{"compound": "amorphous In-Ga-Zn oxide (In:Ga:Zn = 1:2:1)", "system": "O atom (bonded to 2 Ga and 1 Zn; to 2 Ga and 2 Zn without the defect; 2.07 Å from the defect) at an O vacancy (charge +2; the missing O was bonded to 2 Ga and 1 Zn; nearest metals Zn at 2.1 Å, Ga at 2.3 Å, Ga at 2.9 Å, Ga at 3.0 Å and Zn at 3.7 Å)", "method": "LAK on r2SCAN geometries", "remark": "such values missed their lab check; a learned potential made the glass", "quadrupole coupling C_Q of ¹⁷O [MHz]": 5.58}
{"compound": "4H-SiC", "system": "B_Si–F_C, 4H polytype, charge +1, spin 1/2, on the hexagonal site of Si and the quasi-cubic site of C, about C1 symmetry, nucleus: Si with 4 C at 1.88 to 1.89 Å, 2.89 Å from the atom with the most spin", "method": "hybrid DFT (HSE06)", "remark": "this charge is never the stable one; the isotropic part lacks core polarization", "isotropic ²⁹Si hyperfine coupling a [MHz]": -31.4, "axial ²⁹Si hyperfine coupling b (A∥ = a + 2b) [MHz]": -1.72}
{"compound": "amorphous Ga-Zn oxide (Ga:Zn = 1:2)", "system": "O atom (bonded to 1 Ga and 2 Zn; 3.93 Å from the defect) at interstitial H (charge +1; as a hydroxyl; nearest metals Zn at 2.3 Å, Zn at 2.4 Å, Ga at 2.5 Å, Zn at 2.5 Å and Zn at 2.5 Å)", "method": "LAK on r2SCAN geometries", "remark": "such values missed their lab check; a learned potential made the glass", "quadrupole coupling C_Q of ¹⁷O [MHz]": -3.89}
{"compound": "tetragonal (P4mm) PbZr0.5Ti0.5O3(001) sandwiched between short-circuited Au(001) electrodes", "system": "17 cation planes thick, ending in PbO, ordered alloy, fcc Au strained to fit the film, abrupt single-domain model", "method": "PBEsol on r2SCAN+rVV10 geometries", "remark": "the same calculation in r2SCAN+rVV10 missed its lab check; includes any change in the interface's bonding", "change in the electron barrier on polarization switching (pointing away from the electrode minus toward it) [eV]": 1.09}
{"compound": "α-cristobalite SiO2(101) with a single-silanol density of 4.9 nm⁻²", "system": "band of the free O-H stretch of hydrogen-bonded OH2 bonded to Mg (one mode per cell) at the reacting site before the step Mg-O-H* + HfCl4 → Mg-O-HfCl3* + HCl (earlier: MgCp2 binds at O-H and loses Cp as CpH, then H2O replaces the grafted group's Cp with OH, releasing CpH), 1.6 nm² surface cell", "method": "r2SCAN+rVV10", "remark": "such values missed their lab check in r2SCAN+rVV10; other bonds also changed, which the equation doesn't show; rough for a hydrogen-bonded group", "anharmonic wavenumber (Morse estimate) [cm-1]": 3648}
{"compound": "Si", "space_group": "Fd-3m", "system": "interstitial Hf at the perfect 60° dislocation, Burgers vector 1/2⟨110⟩, line along ⟨110⟩, glide plane (111), core structure: glide set, with a 5/7 ring and its core atoms paired along the line, one defect per 15.4 Å of line", "method": "DFT (r2SCAN)", "distance from Hf to its nearest atom (in the bulk, charge +1) [Å]": 2.51, "Löwdin charge of Hf (in the bulk, charge +1) [e]": 0.06, "Hirshfeld moment of Hf (in the bulk, charge +1) [μB]": 0.80}
{"compound": "fluorinated anatase TiO2(101), with 5.2 terminal F and 5.2 bridging F per nm²", "system": "etch step *TiF + *O + HF(g) + H2O(g) → *TiF-F + *O-H + H2O(g), where F is shared with Ti (HF splitting its H-F bond over TiF and O, with H2O as the proton's relay), at a site with one Ti that starts bonded to O at 1.86, O at 1.93, O at 1.93, O at 1.96, O at 2.00 and F at 1.98 Å, 1.16 nm² cell", "method": "r2SCAN+rVV10", "remark": "not checked against measurements; a barrierless path may exist; a higher saddle may lie on the way; the product is barely a minimum; the saddle covers only a later part of the step; the saddle covers only part of the step", "reverse barrier (from the adsorbed products) [eV]": 0.00}
{"compound": "gaseous CoCp(SMe2)", "system": "name: (cyclopentadienyl)(dimethyl sulfide)cobalt", "method": "ωB97M-V without VV10//ωB97X-D3(BJ)", "dipole moment [D]": 4.31}
{"compound": "the reaction Si3H8* → SiH3SiHSiH3* + H* on Si-terminated NiSi2(111) precovered with 15.6 Si per nm²", "system": "1.15 nm² cell", "method": "harmonic transition-state theory on rev-vdW-DF2", "remark": "this method missed its lab check on clean surfaces' barriers", "log10 of the forward rate constant in s⁻¹ (200 °C)": 6.7, "log10 of the forward rate constant in s⁻¹ (300 °C)": 7.8, "log10 of the forward rate constant in s⁻¹ (400 °C)": 8.5, "log10 of the reaction probability per collision from the gas (300 °C)": -5.0}
{"compound": "Zn4SeS3", "space_group": "P-43m", "system": "interstitial Mg, an ordered alloy", "method": "r2SCAN with HSE06 band edges", "remark": "a lower state may be missing; a further charge may be stable", "highest stable charge [e]": 2}
{"compound": "silicon nitride wet-etch step in which aqueous HF with HCl breaks the Si-N bond of the model cluster Si(NH2)F2-N(SiH3)2", "system": "associative reaction path, 1 M etchant as a preformed complex, 3 added explicit waters", "method": "ωB97M-V/SMD//B3LYP-D4", "remark": "this method missed its lab check", "electronic energy of the third intermediate relative to the separated reactants (adduct) [kJ/mol]": -185.5, "electronic energy of the fourth transition state relative to the separated reactants (H transfer) [kJ/mol]": -155.8, "electronic energy of the fourth intermediate relative to the separated reactants (adduct) [kJ/mol]": -165.4, "electronic energy of the product complex relative to the separated reactants [kJ/mol]": -163.6}
{"compound": "NbP (niobium phosphide)", "space_group": "No. 109", "system": "substrate-free layer, 1.09 nm thick, parallel to the (112) plane, 10-atomic-layer slab with inequivalent surfaces, ordered N overlayer adsorbed on the Nb-terminated top at a coverage of 3.4 atoms nm⁻², current in the [11-1] direction at 300 K", "method": "PBEsol + non-self-consistent spin-orbit coupling on rescaled r2SCAN geometries", "remark": "not checked against measurements; functionals differ widely on its moments", "ballistic conductance per width [G₀/nm]": 1.98, "ballistic conductance per cross-sectional area [×10¹⁵ S/m²]": 0.142, "ratio to the bulk's ballistic conductance per area": 4.02, "ratio to the bulk's conductivity (at the same constant relaxation time)": 2.03, "ratio to the clean film's ballistic conductance (along the same crystal direction)": 0.851}